Simulation summary

compound & theory & remark & longest C-C bond length within the adsorbate [Å] & longest Hf-Cl bond length within the adsorbate [Å] & Cl-H bond length within the adsorbate [Å] & Hf-N bond length within the adsorbate [Å] \\
\hline
Hf(HCl)(NH2)CpCl adsorbed on Hf/N-terminated HfN(100) & rev-vdW-DF2 & some starts fell apart, so it may be short-lived & 1.58 & 3.11 & 1.31 & 2.20 \\